DFT results

| Formula | System | Theory | Remark | TS energy vs. gas-phase reactant [eV] |
|---|---|---|---|---|
| the reaction N2H4* → 2 NH2* on Rh(211) precovered with 1.7 (Cp) per nm² | 1.78 nm² cell | r²SCAN+rVV10//rev-vdW-DF2 | the same calculation in rev-vdW-DF2 missed its lab check on clean surfaces' barriers; the search may have missed a lower arrangement of the layer; any barrier to entering the layer is left out; the slab's lower magnetic state isn't used | -1.23 |
| reaction Ru(C6H6)(tmm)* → Ru(cyclo[CCHCHCHCHCH])(tmm)* + H* on Ru(0001) precovered with 10.1 H per nm² | 1.59 nm² cell, tmm: trimethylenemethane | optB88-vdW//rev-vdW-DF2 | the same calculation in rev-vdW-DF2 missed its lab check on clean surfaces' barriers; the barrier may be too high, as the path starts above the reactants' lowest state; the search may have missed a lower arrangement of the layer; any barrier to entering the layer is left out | -0.68 |
| dissociation of adsorbed CH<sub>3</sub>CH<sub>2</sub>I into adsorbed CH<sub>3</sub>CHI and H on CH<sub>2</sub>CHCHCH<sub>2</sub>-precovered Mo(110) (1.8 CH<sub>2</sub>CHCHCH<sub>2</sub> per nm²) | surface cell area 1.12 nm² | optB88-vdW//rev-vdW-DF2 | the same calculation in rev-vdW-DF2 missed its lab check on clean surfaces' barriers; the layer has a lower arrangement that the search missed; any barrier to entering the layer is left out; only an estimate, as no saddle converged; a reactant or product has no intact minimum; further bonds break past the saddle | -1.06 |